{"compound": "SiPh(OMe)3 adsorbed on amorphous SiO2 with 2.1 OSiMe3 and 2.1 OH per nm²", "system": "coverage 0.69 per nm², intact", "method": "RPBE-D3//r2SCAN+rVV10", "remark": "not checked against measurements; distant slab atoms move, so it may depend on the cell's size; one small patch, and a learned potential made the glass; the surface is metastable, as it has a lower form", "adsorption energy (negative if bound) [eV]": -0.79}